DFT results

At the r2SCAN level, tetragonal ZrYLu2N4 (P4/mmm, No. 123) shows a total magnetic moment per atom of 0.0 μB/atom.
According to HSE06, beta-Mg3As2 (P-3m1) has a total magnetic moment per atom of 0.0 μB/atom.